* gaseous LuH3⁺, doublet, rearranged, cation of: lutetium trihydride: ωB97X-D3(BJ) Hirshfeld charge on Lu 1.06 e, Hirshfeld q_min(H) -0.18 e, most positive hydrogen Hirshfeld atomic charge 0.07 e, Hirshfeld atomic spin population of lutetium 0.93, min. Hirshfeld spin on one H atom 0.02, maximum Hirshfeld atomic spin population for H 0.04